Mg2O6PY (space group #15) by r2SCAN+rVV10 -> energy of formation -3.13 eV/atom
Br3Fe (space group #167) by r2SCAN+U+rVV10 -> energy of formation -0.57 eV/atom; vs lab value: Br3Fe (R-3): formation enthalpy = -0.693 eV/atom (298 K)
TaGaC (space group P4/nmm) by r²SCAN -> energy of formation -0.42 eV/atom
MnN3Nb2 (space group #189) by r²SCAN -> energy of formation -0.96 eV/atom
BaHfTe2 (space group #59) by r²SCAN -> energy of formation -1.39 eV/atom
Fe3Se5Ta (space group #25) by r2SCAN+rVV10 -> energy of formation -0.48 eV/atom
Al2Co5W6 (space group #12) by r²SCAN -> energy of formation -0.04 eV/atom
Hg2Li10S7 (space group #42) by HSEsol -> energy of formation -1.16 eV/atom
B2MnW2 (space group #65) by r²SCAN -> energy of formation -0.35 eV/atom
CaGaAlSe4 (space group P4/nbm) by r2SCAN+rVV10 -> energy of formation -1.27 eV/atom
Lu2O5Ru (space group #84) by r²SCAN -> energy of formation -2.79 eV/atom
BiMo3 (space group #139) by r2SCAN+rVV10 -> energy of formation 0.12 eV/atom
LiCoMnO4 (space group P4122) by r2SCAN+U -> energy of formation -1.82 eV/atom
AgAuH2O2 (space group #1) by r2SCAN+rVV10 -> energy of formation -0.59 eV/atom
F6K2NaTi (space group #71) by r2SCAN+U -> energy of formation -3.37 eV/atom
B6Y (space group #221) by r²SCAN -> energy of formation -0.46 eV/atom